First-principles data

compound	space group	system	method	remark	result
cubic Mg3Y	Pm-3m, #221	neutral Y on the Mg site (Y_Mg), 32-atom cell, Y-rich	r2SCAN meta-GGA	-	defect formation enthalpy ΔH_f 0.17 eV
Rb2K2BeAs2	-	film with its surfaces parallel to the (11-20) planes, about 8 Å thick (on the ordered crystal's own axes)	HISS	-	calculated lowest direct band-gap energy E_dir 0.889 eV
Al2 As3 B1	I4̄m2	Zn-for-B substitution, substitution level 1/5	HSE06 hybrid DFT	doubtful: it includes the strain energy of another functional's geometry	substitution energy -1.26 eV
trigonal In2AlPAs2	P3m1, #156	neutral In monovacancy (V_In) (site 3 of 4), 48-atom cell, from the pure elements	r2SCAN meta-GGA	doubtful	defect formation enthalpy ΔH_f 3.55 eV
orthorhombic ordered Ta0.75Nb0.25P	Pmm2, #25	neutral P monovacancy (V_P) (site 3 of 4), 32-atom cell, from the pure elements	HSE06 hybrid DFT	doubtful: it includes the strain energy of another functional's geometry	defect formation enthalpy ΔH_f 4.80 eV
tetragonal YScTe(1 0 0) surface	P4/nmm, #129	10.5 Å film	r2SCAN+SOC	-	vacuum work function 3.33 eV
rhombohedral Zr3O	R-3c, #167	-	rSCAN	-	electronic DOS in a window of about ±0.4 eV centered on the Fermi energy 0.530 states/eV per atom
monoclinic Hf4InN	P2/m, #10	substitutional Sn impurity at the Hf site (Sn_Hf) (site 3 of 5), 6.25% Sn	AM05	doubtful: the average over energy may be far from the value at the Fermi level itself, and can even change the other way	electronic DOS in a window of about ±0.4 eV centered on the Fermi energy 0.597 states/eV per atom
HgGa4Sb4Te	Cm	-	r2SCAN meta-GGA	-	mean atomic volume 30.0 Å^3/atom
cubic ytterbium hexaboride(1 1 0) surface	Pm-3m, #221	14.5 Å film	SCAN	doubtful: it includes the strain energy of another functional's geometry	surface energy per unit area 3.37 J m⁻²
InGa3AsPSb2	I212121	-	GGA-PBEsol	-	mean atomic volume 26.2 Å^3/atom
orthorhombic ordered Mg0.4Cd0.6S0.2Te0.8	Imm2, #44	-	PBEsol+D3(BJ)	doubtful: it includes the strain energy of another functional's geometry	ΔH_f -0.52 eV per atom